compound	space group	system	functional	remark	result	lab value
hcp Ni	P6₃/mmc, hexagonal	(0001) facet, film 12.3 angstroms in thickness	GGA-PBE	-	average distance from each atom to its closest neighbor 2.474 angstrom; vertical distance between the film's topmost and bottommost nuclei 10.15 angstrom; minimum nearest-neighbour distance 2.470 angstrom	-
SiC₇	P4̄2m, tetragonal	As_Si defect, biaxial ε∥ = -1% on (001), doping level 1/4	GGA-PBE	-	lattice parameter along the a axis 3.773 angstrom; c-axis lattice parameter 3.859 angstrom; ⟨dNN⟩ (dopant site, 4-fold coordination) 1.809 angstrom; lattice volume change on a per-atom basis 0.834 %	-
Bi₃Ni₃S₈	R3̄m, rhombohedral	-	PW91	-	theoretical bandgap energy 0.00 eV	-
Au	-	(001) facet, film 10.4 angstroms in thickness	GGA-PBEsol	-	electron work function 5.16 eV	work function = 5.47 eV (fcc, single crystal, (001) face)
WMoSeTe₃	Pm, monoclinic	atomically thin sheet, 3-layer	LDA	doubtful	electron affinity 4.60 eV	-
anhydrite (CaSO4)	Cmcm	(001) surface, 10.5 Å film	r²SCAN	-	average distance from each atom to its closest neighbor 1.616 angstrom; vertical distance between the film's topmost and bottommost nuclei 9.378 angstrom; minimum nearest-neighbour distance 1.457 angstrom	-
VF4	-	sheet	r²SCAN	-	electron affinity 6.93 eV	-
AlB2N3	I-4m2	(100) surface, 6.8 Å film	PW91	-	electron affinity 4.02 eV	-
FeNiB	Fmmm	(110) surface, 3.6 Å film	PET-OMat-S (machine-learned potential)	-	specific surface energy 2.30 J/m²	-
TlGaTe₂	I4/mcm, tetragonal	(101) facet, film 10.5 angstroms in thickness	LAK	-	theoretical lowest direct bandgap 1.271 eV	-
Pb₄Hf₂TiSnO₁₂	I4mm, tetragonal	-	LDA	doubtful: it includes the strain energy of another functional's geometry	enthalpy of mixing ΔH_mix from the P4mm end members Pb₂HfTiO₆ and Pb₂HfSnO₆ -0.837 meV per atom	-
NaCl-type ScS	-	(001) facet, film 12.9 angstroms in thickness	GGA-PBEsol	-	specific surface energy 0.59 J/m²	-
Mg₃Zn₂O₅	R3̄m, rhombohedral	neutral V_Mg defect (site 2 of 2), 40 atoms/cell	GGA-PBE	-	theoretical largest gap near EF 2.573 eV; theoretical ε(lowest unoccupied) − ε(highest occupied) 0.000 eV	-
rock-salt ZrN	-	(110) facet, film 9.6 angstroms in thickness	WC	doubtful: it includes the strain energy of another functional's geometry	specific surface energy 2.82 J/m²	-
Ti₂Mo₃	C2/m, monoclinic	(100) facet, film 6.3 angstroms in thickness	RPBE	-	mean density of states in a window of roughly ±0.2 eV centred on EF 1.248 states/eV per atom	-
In₃Al₃SbP₂As₃	P31m, trigonal	-	HSE	doubtful: it includes the strain energy of another functional's geometry	enthalpy of mixing ΔH_mix from the P3m1 end members InAlPAs and InAlSbAs -8.103 meV per atom	-